Crystal; Symmetry; System; Method; Remark; Result
TiCrIr6; P4/mmm, #123; point defect Cr_Ti (q = 0), calculated in a cell of 32 atoms; DFT (r2SCAN); -; "average outward movement of the atoms coordinating the defect site -0.021 angstrom; largest atomic shift in the host crystal 0.024 angstrom"
Ba4MgIn; P4/mmm, #123; -; hybrid DFT (HSE06); doubtful; DOS near EF (about ±0.2 eV) 0.657 states/eV per atom
B4PAsSb2; R3m, #160; (11-20)-oriented surface, slab thickness = 7.0 Å; hybrid DFT (HSE06); -; calculated VBM–CBM gap 1.08 eV
Zr2AgS4; I41/amd, #141; -; DFT (r2SCAN); -; DOS near EF (about ±0.4 eV) 0.392 states/eV per atom
SrPb2SnO; P4/mmm, #123; -; SevenNet-l3i5 (machine-learned potential); -; "modulus of rigidity (Hill average) 13.79 GPa; polycrystalline Young's modulus (Hill) 37.71 GPa; maximum phonon frequency at Γ (simulation cell) 320.0 1/cm; VRH Poisson's ratio 0.367; longitudinal wave velocity of the polycrystalline aggregate 2.888 km s⁻¹; shear sound speed (polycrystalline) 1.324 km s⁻¹"
Li4SeO5; C2/c, #15; -; DFT (r2SCAN); -; "unit-cell parameter a 8.660 angstrom; length of lattice vector b 5.731 angstrom; lattice parameter c 7.784 angstrom"
Ca2AuO2Br; R-3m, #166; -; GW (G₀W₀@PBE); -; calculated VBM–CBM gap 4.17 eV
GaAl4PAs4; Cm, #8; -; hybrid DFT (HSE06); -; "unit-cell parameter a 20.72 angstrom; length of lattice vector b 3.990 angstrom; lattice parameter c 5.635 angstrom; ρ 3.764 g cm⁻³; average distance from each atom to its closest neighbor 2.425 angstrom; β angle of the conventional unit cell 105.8 °"
Sc2O2ClBr; Pmm2, #25; 2D form, 1L; N12; doubtful; ionisation energy 7.33 eV
V2Pd3; I4/mmm, #139; (110)-oriented surface, slab thickness = 5.7 Å; MEAM (force field); -; E_surf 2.26 J m-2
Ta4NbW5; P4/mmm, #123; (110)-oriented surface, slab thickness = 9.1 Å; r²SCAN+SOC; -; DOS near EF (about ±0.2 eV) 0.721 states/eV per atom
MoMnIr2; P4/mmm, #123; point defect O_i (q = 0), supercell size: 32 atoms, reference: pure elements; DFT-PBEsol; -; defect formation energy -0.16 eV